{"compound": "α-cristobalite SiO2(101) slab bearing 4.9 single silanols (≡Si-OH) per square nanometer of surface", "system": "band of the umbrella of SiH3 bonded to O (one mode per cell) at the reacting site after the step O-H* + SiH3(NiPr2) → O-SiH3* + HNiPr2, cell area 1.6 nm²", "method": "GGA-PBEsol", "remark": "such values missed their lab check in r2SCAN+rVV10; the product may have lower forms", "harmonic frequency ω [1/cm]": 950}
{"compound": "2×1-reconstructed (100) face of silicon with each row consisting of identically oriented NH2–Si–Si–H dimers", "system": "band of the bend of NH bonded to two Si (mixed with the wag of NH2 bonded to Si; the lower in wavenumber of 2 such; one mode per cell) at the reacting site after the step N-H* + SiMe3(NMe2) → N-SiMe3* + HNMe2, cell area 1.2 nm²", "method": "rev-vdW-DF2", "remark": "the product may have lower forms", "harmonic frequency ω [1/cm]": 544}